DFT results

At the rev-vdW-DF2 level, monolayer WS2 on a polar monolayer of CuBiP2S6 (2×2 on 1×1 cells, the polar layer strained to fit, the polar layer's dipole towards WS2, which lies on its side with the Cu) (remark: not checked against measurements) shows a valence-band maximum (VBM) energy of WS2 aligned to the vacuum beneath the polar layer of -6.129 eV, a conduction band discontinuity, Ec(WS2) − Ec(polar layer) of 0.145 eV and a lowest conduction-band energy of WS2 referred to the vacuum on the polar-layer side of the heterostructure of -4.273 eV.